| Compound | Case | Theory | Remark | Ground-state intrinsic atomic orbital (IAO) charge on the carbon atom [e] |
|---|---|---|---|---|
| SiO2 on 4H-SiC(11-20) | C atom (bonded to 3 Si at 1.85 to 1.86 Å; 2.2 Å from the defect's centre; 2.2 Å into the 4H-SiC from the interface) at a Si vacancy with added 2 H (charge 0; 2.1 Å into the 4H-SiC from the interface) in a stack | HSE | one small model of the interface | -0.87 |